{"compound": "Th2ReTc2Al", "space_group": "Cmcm", "method": "a calculation of the electrons' pair interaction (RPA screening on LDA's bands, with Morel-Anderson retardation)", "Coulomb repulsion μ* for phonons of 25 meV": 0.13}
{"compound": "AlB2-type beryllium diboride", "method": "a calculation of the electrons' pair interaction (RPA screening on LDA's bands, with Morel-Anderson retardation)", "Coulomb repulsion μ* for phonons of 25 meV": 0.09}
{"compound": "LiPdTl2", "space_group": "Fm-3m", "method": "a calculation of the electrons' pair interaction (RPA screening on LDA's bands, with Morel-Anderson retardation)", "Coulomb repulsion μ* for phonons of 25 meV": 0.08}
{"compound": "rock-salt ScS", "space_group": "Fm-3m", "method": "a calculation of the electrons' pair interaction (RPA screening on LDA's bands, with Morel-Anderson retardation)", "Coulomb repulsion μ* for phonons of 25 meV": 0.10}